Computed values

S (space group P3221), +1.5% biaxial strain in the (0001) plane; rev-vdW-DF2; electron band mass 0.63 m₀
hexagonal Mg2MoN2Cl (space group #187); rSCAN; D(E) averaged from about 0.2 eV below to about 0.2 eV above EF 0.429 states/eV per atom